With r2SCAN on HSE06 geometries, we obtain for germanium-site palladium (PdGe) in rutile germanium dioxide (charge -1, spin 1/2, about C2h symmetry, nucleus: Ge with 6 O at 1.80 to 1.92 Å, 3.47 Å from the atom with the most spin, mean of 4 alike) a ⁷³Ge quadrupolar coupling constant of 34.4 MHz and a Voronoi atomic spin population ρ of 0.004 electrons.